According to r²SCAN+rVV10, a wurtzite-phase AlN(0001) layer between two platinum (111) contacts held at the same potential (8 cation planes thick, fcc Pt strained to fit the film, abrupt single-domain model, with 1 N added for each outermost cation at its top interface, polarized toward the top interface, at the interface that the polarization points away from) (remark: not checked against measurements; an electrode reconstructed) has a distance between the film's outermost cation plane and the first electrode plane of 2.62 angstrom, a buckling of the interfacial electrode plane of 0.34 angstrom, an area-normalized Bader charge of the adjacent half-electrode of 1.06 e/nm², an average atoms-in-molecules (AIM) charge q(N) of the film's outermost nitrogen of -1.95 e and a greatest out-of-plane protrusion of the film's N atoms past its interfacial cation layer of 0.51 angstrom.